DFT results

Compound, System, Functional, Remark, Result
bare RuAl(110), "P atom (bonded to 2 Ru and 2 Al of the surface) of reacted PCl3 (split into P (on Al and Ru) and 3 × Cl (on Al and Ru)), coverage 1.00 per nm²", RPBE ΔSCF on r2SCAN+rVV10 geometries, "its lab check passed, but had no case like this; other products may be lower", "core-level P 2p3/2 binding energy (from the Fermi level, calibrated to one measured line) 128.60 eV"
bare Cu(111), "P atom (bonded to 3 Cl, and to Cu of the surface) of intact adsorbed PCl3, coverage 1.14 per nm²", PBEsol ΔSCF on r2SCAN+rVV10 geometries, "its lab check passed, but had no case like this; at best metastable, as a reacted form is lower", "core-level P 2p3/2 binding energy (from the Fermi level, calibrated to one measured line) 132.24 eV"
bare NiAl(110), "P atom (bonded to 3 Cl, and to Ni of the surface) of intact adsorbed PCl3, coverage 1.08 per nm²", PBEsol ΔSCF on r2SCAN+rVV10 geometries, "its lab check passed, but had no case like this; at best metastable, as a reacted form is lower", "core-level P 2p3/2 binding energy (from the Fermi level, calibrated to one measured line) 132.05 eV"
pristine C54 TiSi₂(001), "P atom (bonded to 3 H, and to Ti of the surface) of intact adsorbed PH3, adsorbed at a surface density of 0.64 × 10¹⁴ per cm²", PBEsol ΔSCF on r2SCAN+rVV10 geometries, "its lab check passed, but had no case like this; the thin slab distorts; the surface is metastable, as it has a lower form; at best metastable, as a reacted form is lower", "core-level P 2p3/2 binding energy (from the Fermi level, calibrated to one measured line) 131.03 eV"
a-Al₂O₃ (7.2 OH/nm²), "P atom (in Cl2P; bonded to 2 Cl, and to O of the surface) of reacted PCl3 (split into Cl2P (on O) and HCl (with H from the slab, with no bond to the surface)), adsorbed at a surface density of 0.90 × 10¹⁴ per cm²", PBEsol ΔSCF on r2SCAN+rVV10 geometries, "its lab check passed, but had no case like this; one small patch, and a learned potential made the glass; the surface is metastable, as it has a lower form; other products may be lower", "core-level P 2p3/2 binding energy (from the vacuum level of the adsorbate-free surface, calibrated to one measured line) 137.81 eV"
bare InP(110), -, PBEsol ΔSCF on r2SCAN+rVV10 geometries, -, "core-level P 2p3/2 binding energy (interior line, about 4 Å deep, from the vacuum level, calibrated to one measured line) 133.51 eV"
"bare, unpassivated (1̄11) surface of the monoclinic polymorph of HfO₂", "P atom (bonded to 3 H, and to Hf of the surface) of intact adsorbed PH3, adsorbed at a surface density of 0.76 × 10¹⁴ per cm²", PBEsol ΔSCF on r2SCAN+rVV10 geometries, "its lab check passed, but had no case like this", "core-level P 2p3/2 binding energy (from the vacuum level of the adsorbate-free surface, calibrated to one measured line) 136.58 eV"
bare Rh(111), "P atom (bonded to 3 H, and to Rh of the surface) of intact adsorbed PH3, coverage 1.01 per nm²", RPBE ΔSCF on r2SCAN+rVV10 geometries, "its lab check passed, but had no case like this; at best metastable, as a reacted form is lower", "core-level P 2p3/2 binding energy (from the Fermi level, calibrated to one measured line) 130.69 eV"
pristine Mo(110), "P atom (bonded to 4 Mo of the surface) of reacted PCl3 (split into P (on Mo) and 3 × Cl (on Mo)), adsorbed at a surface density of 0.89 × 10¹⁴ per cm²", RPBE ΔSCF on r2SCAN+rVV10 geometries, "its lab check passed, but had no case like this; other products may be lower", "core-level P 2p3/2 binding energy (from the Fermi level, calibrated to one measured line) 128.08 eV"
pristine Ir(111), "P atom (bonded to 3 H, and to Ir of the surface) of intact adsorbed PH3, adsorbed at a surface density of 0.98 × 10¹⁴ per cm²", RPBE ΔSCF on r2SCAN+rVV10 geometries, "its lab check passed, but had no case like this; at best metastable, as a reacted form is lower", "core-level P 2p3/2 binding energy (from the Fermi level, calibrated to one measured line) 130.84 eV"
gaseous phosphorus pentafluoride (PF5), "P atom (bonded to 5 F), isolated molecule", RPBE ΔSCF on r2SCAN+rVV10 geometries, -, "core-level P 2p3/2 binding energy (from the vacuum level, calibrated to one measured line) 144.00 eV; core-level P 2p3/2 binding-energy shift (relative to P bonded to 3 H in gaseous PH3) 6.96 eV"
pristine Co(0001), "P atom (in PH2; bonded to 2 H, and to 3 Co of the surface) of reacted PH3 (split into PH2 (on Co) and H (on Co)), adsorbed at a surface density of 1.19 × 10¹⁴ per cm²", RPBE ΔSCF on r2SCAN+rVV10 geometries, "its lab check passed, but had no case like this; other products may be lower", "core-level P 2p3/2 binding energy (from the Fermi level, calibrated to one measured line) 129.51 eV"
SiO₂/Si(001) stack (structure 3), "added P atom (bonded to 3 Si at 2.24 to 2.30 Å; 0.8 Å into the Si from the interface) at a Si dangling bond (backed by three Si, a centre of the Pb family) with P in place of the Si (charge 0; 0.8 Å into the Si from the interface) in a stack", HSE06 ΔSCF, atoms' shifts narrowly missed their lab check; one small model of the interface, "core-level P 2p3/2 binding energy (from the valence band maximum of Si, calibrated to one measured line) 128.32 eV"
pristine Ru(0001), "P atom (bonded to 3 Ru of the surface) of reacted PH3 (split into P (on Ru) and 3 × H (on Ru)), adsorbed at a surface density of 0.99 × 10¹⁴ per cm²", r2SCAN ΔSCF on r2SCAN+rVV10 geometries, "its lab check passed, but had no case like this; other products may be lower", "core-level P 2p3/2 binding energy (from the Fermi level, calibrated to one measured line) 128.18 eV"
pristine p(2×2)-reconstructed Si(100) with buckled dimers, "P atom (bonded to 3 Cl, and to Si of the surface) of intact adsorbed PCl3, adsorbed at a surface density of 0.85 × 10¹⁴ per cm²", PBEsol ΔSCF on r2SCAN+rVV10 geometries, "its lab check passed, but had no case like this; at best metastable, as a reacted form is lower; less sure, as electrons probably drifted into a level that the hole pulls down", "core-level P 2p3/2 binding energy (from the vacuum level of the adsorbate-free surface, calibrated to one measured line) 137.80 eV"